Simulation summary

(001) rutile-type RuO$_2$ surface, 7.8 Å film by PBE => mean density of states in a window of roughly ±0.2 eV centred on E$_F$ 0.516 states/eV per atom
CuSb$_2$GaSe$_5$ (#156), two-dimensional crystal, 1 layer by PBE+D3(BJ) => mean density of states in a window of roughly ±0.2 eV centred on E$_F$ 0.201 states/eV per atom
NiCoGeSi, film with its surfaces parallel to the (001) planes, about 9 Å thick (on the ordered crystal's own axes), with Pt for the outermost Co by LDA => mean density of states in a window of roughly ±0.2 eV centred on E$_F$ 0.461 states/eV per atom
(100) Zr$_5$C$_2$N$_3$ surface (#12), 3.6 Å film by PBEsol => mean density of states in a window of roughly ±0.2 eV centred on E$_F$ 0.372 states/eV per atom